When KNaTaNbO6 in Pmmm is calculated with HSE06, the theoretical energy gap is 3.16 eV.
When a neutral aluminum antisite on the copper site (Al$_\text{Cu}$) (site 3 of 3) in Ag$_3$Cu$_3$AlSn in Pm, monoclinic (supercell of 32 atoms) is calculated with r²SCAN, the average outward movement of the atoms coordinating the defect site is 0.025 angstrom and the displacement d$_{max}$ of the most displaced host atom is 0.191 angstrom.
When a sheet of BiSbSeTe$_2$ in R3m, rhombohedral (thickness of 3 layers) is calculated with rev-vdW-DF2 (remark: doubtful), the CBM depth below vacuum is 4.74 eV.
When TaWS$_4$ in P-6m2, hexagonal is calculated with PBE+D3(BJ), the a is 3.227 angstrom and the c-axis lattice parameter is 12.03 angstrom.
When a neutral vacancy on the antimony sublattice (V$_\text{Sb}$) (site 1 of 2) in Al$_7$P$_3$As$_2$Sb$_2$ in R3m, rhombohedral (relative to the pure elements, supercell of 56 atoms) is calculated with PBEsol (remark: doubtful), the formation energy E$_f$ is 2.54 eV.
When a Ga$_2$AlAsSb$_2$(010) slab in Imm2, orthorhombic (d$_{slab}$ = 4.2 Å) is calculated with PBEsol, the theoretical energy gap is 1.07 eV.
We ran RPBE+D3 on sulfur substituting for iodine (S$_\text{I}$) in Na$_3$Cl$_2$I in P-3m1, trigonal (sublattice concentration 1/4) and found that its max. atomic spin moment m$_s$ is 0.433 Bohr magnetons.
When hcp Ni in P6$_3$/mmc, hexagonal is calculated with PBE, the net magnetic moment μ is 0.61 μB/atom. Measurements on Ni (fcc, Fm-3m) find a saturation moment per atom of 0.604 μB (0 K).
We ran HSE06@PBE on a Li$_2$GeWO$_6$(11-20) slab in R-3, rhombohedral (d$_{slab}$ = 10.1 Å) and found that its theoretical energy gap is 3.94 eV.
We ran LDA on sulfur substituting for nitrogen (S$_\text{N}$) (site 1 of 4) in Mg$_2$GeSiN$_4$ in Pc, monoclinic (x_S = 12.5%) (remark: doubtful: the moment doesn't fit the electron count, so bands are partly filled on this k-mesh) and found that its total spin magnetic moment of the cell is 0.722 Bohr magnetons and its max. atomic spin moment m$_s$ is 0.107 Bohr magnetons.
When Ga2Al2SnO8 in C2/m is calculated with HSE06@PBE, the theoretical largest energy gap near the Fermi level is 4.238 eV and the theoretical energy gap between occupied and unoccupied states is 4.238 eV.
We ran PBE+rVV10L on Sn$_3$SiC$_4$ in P-43m, cubic (remark: doubtful: it includes the strain energy of another functional's geometry) and found that its E$_{form}$ is 0.54 eV atom⁻¹.
When a Cd$_2$Zn$_3$S$_3$Se$_2$(11-20) slab in R3m, rhombohedral (d$_{slab}$ = 3.9 Å) is calculated with PBEsol, the theoretical energy gap is 2.53 eV.
When an AlSb(110) slab in Cmcm, orthorhombic (d$_{slab}$ = 12.5 Å) is calculated with PBEsol, the mean nearest-neighbour distance is 2.750 angstrom, the geometric slab thickness excluding atomic radii is 11.35 angstrom and the minimum interatomic distance is 2.715 angstrom.
We ran PBE on Cu$_2$InAlO$_4$ in P2/m, monoclinic (biaxial ε$_∥$ = -0.8% in (001) ({0001} in hexagonal indices)) and found that its theoretical largest energy gap near the Fermi level is 0.959 eV and its theoretical energy gap between occupied and unoccupied states is 0.959 eV.
When titanium substituting for zirconium (Ti$_\text{Zr}$) (next to 3 N) in Zr$_4$Al$_2$CN in P-3m1, trigonal (sublattice concentration 1/16) is calculated with PBE, the N(E) within ~0.4 eV of E$_F$ is 0.385 states/eV per atom.
We ran r²SCAN on a neutral Mo vacancy in MoAl2 in P4/mmm (36-atom cell) and found that its N(E) within ~0.4 eV of E$_F$ is 0.443 states/eV per atom.
We ran HSE06 on a neutral vacancy on the oxygen sublattice (V$_\text{O}$) (next to 4 Zn) in MgZn$_4$O$_5$ in I-4, tetragonal (supercell of 40 atoms) and found that its theoretical largest energy gap near the Fermi level is 2.908 eV and its theoretical energy gap between occupied and unoccupied states is 2.908 eV. Experimentally, Zn0.8Mg0.2O (alloy, wurtzite, P63mc) has an optical gap of 3.75 eV (film, 300 K, nominal composition, Mg fraction 0.1725 by EDX, Tauc plot of absorption).
We ran LDA on neutral interstitial phosphorus (P$_\text{i}$) in GaP in C2/m, monoclinic (biaxial ε$_∥$ = -1% on (11-20), 36 atoms/cell) and found that its theoretical energy gap between occupied and unoccupied states is 0.000 eV.
When MgCdZnO3 in P3m1 is calculated with PBEsol, the isotropic shear modulus μ (Hill approximation) is 67.01 GPa, the isotropic Young's modulus in the Voigt–Reuss–Hill (VRH) scheme is 176.6 GPa, the c$_{11}$ is 251.6 GPa, the c$_{12}$ is 116.0 GPa and the c$_{13}$ is 108.3 GPa.
We ran PBE on Pd2SiGe in Pmc21 (remark: doubtful: it includes the strain energy of another functional's geometry) and found that its E$_{form}$ is -0.47 eV atom⁻¹.
When a NbSiC$_2$(10-10) slab in P6$_3$mc, hexagonal (d$_{slab}$ = 11.1 Å) is calculated with PBEsol, the mean nearest-neighbour distance is 1.909 angstrom, the geometric slab thickness excluding atomic radii is 10.55 angstrom and the minimum interatomic distance is 1.782 angstrom.
We ran r2SCAN+D3(BJ) on a sheet of Bi2Sb2SeTe5 in Pm (2 layers) (remark: doubtful) and found that its CBM depth below vacuum is 4.25 eV.
When a tetragonal ZrO$_2$(100) slab (d$_{slab}$ = 16.3 Å) is calculated with PBE, the mean nearest-neighbour distance is 2.060 angstrom, the geometric slab thickness excluding atomic radii is 14.88 angstrom and the minimum interatomic distance is 2.020 angstrom.
We ran HSE06@PBE on a sheet of Sn$_2$BiNbO$_6$ in R3, rhombohedral (1L) and found that its ionization potential (IP) is 6.05 eV.
When a PtPdSi$_2$(100) slab in Pmn2$_1$, orthorhombic (d$_{slab}$ = 5.3 Å) is calculated with vdW-DF-cx, the N(E) within ~0.4 eV of E$_F$ is 0.433 states/eV per atom.
When MnCoP in P-62m, hexagonal is calculated with r²SCAN (remark: doubtful: the average over energy may be far from the value at the Fermi level itself, and can even change the other way), the N(E) within ~0.4 eV of E$_F$ is 0.421 states/eV per atom and the spin polarisation near the Fermi level is -47.10 %.
We ran HSE06@PBE on SrSnSe2 in R-3m and found that its theoretical energy gap is 1.62 eV.
We ran PBE on Al$_4$PAs$_3$ in Pmm2, orthorhombic and found that its a is 4.017 angstrom, its b lattice parameter is 8.037 angstrom and its c-axis lattice parameter is 5.670 angstrom.
When the (100) surface of TiW in Cmmm (9.4 Å film) is calculated with PBEsol, the surface formation energy is 2.91 J/m2.
When sulfur substituting for selenium (S$_\text{Se}$) (site 3 of 4) in W$_3$MoSe$_8$ in Pmm2, orthorhombic (sublattice concentration 1/16) is calculated with PBE+D3(BJ), the a is 3.272 angstrom, the b lattice parameter is 12.75 angstrom, the c-axis lattice parameter is 5.667 angstrom, the average nearest-neighbor distance at the 3-coordinate dopant site is 2.411 angstrom and the relative change in mean atomic volume is -0.714 %.
When Ga substituting for W in WTaSe3Te in P3m1 (1 in 4) is calculated with optB88-vdW (remark: doubtful: it includes the strain energy of another functional's geometry), the substitutional energy is 1.99 eV.